DFT results

At the GFN1-xTB (tight binding) level, As on the Ge site (site 1 of 7) in Ge$_{7}$Si$_{6}$C$_{3}$ (R3m) (4.76% As-doped) (remark: doubtful: it relaxed to a cell whose proportions differ from the given one's by over 8%) shows a density of states within about 0.4 eV of the Fermi level of 0.174 states/eV per atom.